Within LAK, TiPtNi2Si4 (space group Pm) is found to have a density of states within about 0.2 eV of the Fermi level of 0.494 states/eV per atom.
Within CHGNet 0.3.0 (machine-learned potential), LaSmRh4Si4 (space group Cmmm) (+1% biaxial strain in the (010) plane) is found to have a mean in-plane stress, positive in tension of 1.191 GPa.